DFT results

Q: What does ωB97M-V//r2SCAN+rVV10 give for the reaction OH* + OctPO3H2 → C8H18O3P* + H2O (OctPO3H2 = octylphosphonic acid) on methylated amorphous SiO2 (a model of SiOCH), with 2.8 Si-CH3 and 1.4 OH per nm² (2.90 nm² cell) (remark: r2SCAN+rVV10 missed its lab check on barriers; one patch of a glass that a learned potential made; the slab may have a lower form)?
A: The activation barrier (from the adsorbed state) is 0.75 eV and the transition-state energy (relative to the separated reactants) is -0.77 eV.

Q: What does HSE06-D3(BJ)//r2SCAN+rVV10 give for the reaction O-H* + MgCp2 → O-Mg(C5H5)* + CpH (first ligand exchange) on Si(100)-(2×1), with one OH and one H on each dimer, and every OH on the same side of the row (1.18 nm² cell) (remark: r2SCAN+rVV10 missed its lab check on barriers; a higher saddle may lie on the way)?
A: The activation barrier (from the adsorbed state) is 0.32 eV, the transition-state energy (relative to the separated reactants) is -0.50 eV, the reverse barrier (from the adsorbed products) is 0.47 eV and the overall barrier (largest rise from any state to a later one, desorption included) is 0.32 eV.

Q: What does HSE06-D3(BJ)//r2SCAN+rVV10 give for the reaction SnH2* → Sn* + H2(g) (elimination from an adsorbed fragment; the group's H leaves with one of its own H atoms) bridging neighbouring atoms of two dimers in one row (Ge and Ge) on otherwise clean Si(001)-2×1, with its top layer of Ge (2.36 nm² cell) (remark: not checked against measurements; the surface rearranged as it relaxed)?
A: The activation barrier (from the start of the path) is 0.92 eV and the reverse barrier (from the adsorbed products) is 1.10 eV.

Q: What does ωB97M-V//r2SCAN+rVV10 give for the reaction NH2* + benzaldehyde → N=C7H6* + H2O on a-Si$_{3}$N$_{4}$ with an areal density of 4.3 per nm² for NH$_{2}$ and 4.3 per nm² for NH (1.16 nm² cell) (remark: r2SCAN+rVV10 missed its lab check on barriers; its edge-sharing tetrahedra may be unusually reactive; one patch of a glass that a learned potential made; the saddle may be that of another motion; the slab has a lower form)?
A: The activation barrier (from the adsorbed state) is 1.76 eV and the transition-state energy (relative to the separated reactants) is 0.91 eV.